| Crystal | Space group | Case | Theory | Net moment [μB per atom] |
|---|---|---|---|---|
| TbTeF | P4/nmm | - | MS-B86bl | 1.99 |
| Rh2Co3 | Fmmm | under 5 GPa | r²SCAN | 1.44 |
| NiTi | P31m | [0001] axis strained uniaxially by +1% | r²SCAN | 0.18 |
| hexagonal Mn3Sn | P63/mmc | - | GGA-PBEsol | 1.24 |
| Fe5PtPdNi3 | Amm2 | - | WC | 1.63 |
| rutile VO2 | P42/mnm | +1.5% uniaxial strain along [110], other dimensions held | HSE | 0.33 |
| Co4Fe3Ni | P-4m2 | under 6 GPa | HSE | 2.05 |
| BaCrF6 | R-3m | ↑↓↑↓ spin stacking of (10-10) planes | LDA | 0.00 |
| VSi3C4 | R3m | keeping the NbSi3C4 lattice | GGA-PBEsol | 0.10 |
| MnRhNiAl | Pmmm | - | LDA | 1.08 |
| Ca2MnBiO6 | C2/m | - | r²SCAN | 0.32 |
| Fe2NiPt | P4/mmm | - | GGA-PBEsol | 1.61 |